Calculated properties

tetragonal Al5Ni2Mn (I4/mmm) by MACE-MPA-0 (machine-learned potential) → bulk modulus 114 GPa
tetragonal Ni3Ru2CoGeSi5 (P4mm) by MACE-MPA-0 (machine-learned potential) → bulk modulus 171 GPa
Sc4SnAsTe2 (P2/m), on the lattice of Sc4GeAsTe2 by DFT-PBEsol → bulk modulus 89 GPa
tetragonal Cu3Pt4Co (I4/mmm) by EAM (force field) → bulk modulus 204 GPa
hexagonal V4C2GaSn (P-6m2) by DFT-PBEsol → bulk modulus 181 GPa
monoclinic CuNiCo2 (P21/m) by PET-OMat-S (machine-learned potential) → bulk modulus 183 GPa
orthorhombic Lu4CaSrO8 (Amm2) by SevenNet-l3i5 (machine-learned potential) → bulk modulus 125 GPa
cubic FeCaSrGeO6 (F-43m) by CHGNet 0.3.0 (machine-learned potential) → bulk modulus 146 GPa